First-principles data

| Formula | Symmetry | Case | Theory | Calculated lowest direct bandgap [eV] |
|---|---|---|---|---|
| sodium tantalum niobium oxide Na₂TaNbO₆ | P4/mmm, #123 | P = 12 GPa | HSE06@PBE | 4.048 |